| Formula | Symmetry | Case | Method | Remark | Result |
|---|---|---|---|---|---|
| BaGe2As2 | P42mc | V_{As} | r2SCAN+rVV10 with HSE06 band edges | - | emission FWHM at room temperature for electron capture in charge state 0 0.22 eV |
| K2GeAs2 | Ibam | V_{Ge} | r2SCAN+rVV10 with HSE06 band edges | - | emission FWHM at room temperature for electron capture in charge state +1 0.36 eV |
| ottemannite Sn2S3 | - | Cl_{S}, 4c site (0.28, 0.25, 0.71) | r2SCAN+rVV10 with HSE06 band edges | further charges may be stable | spectral width of the emission at room temperature (h⁺ capture, initial q = -1) 0.36 eV |
| CaAl2Si2-type BaMg2As2 | P-3m1 | O on As's site | r2SCAN+rVV10 with HSE06 band edges | - | spectral width of the emission at room temperature (h⁺ capture, initial q = 0) 0.31 eV |